Computed values

Cu2ZnMnIn2O6 [Pm], start: HSE06
functional: spin-polarised G0W0@HSE06 (with r²SCAN+U's spin-orbit coupling added)
SOC-corrected G₀W₀ bandgap (HSE06 starting point): 2.07 eV
energy separation between spin-up and spin-down conduction band minima from one-shot GW on HSE06 with spin-orbit interaction: 0.00 eV
energy of the lowest unoccupied d state above the CBM (G0W0 on HSE06, with SOC): 4.21 eV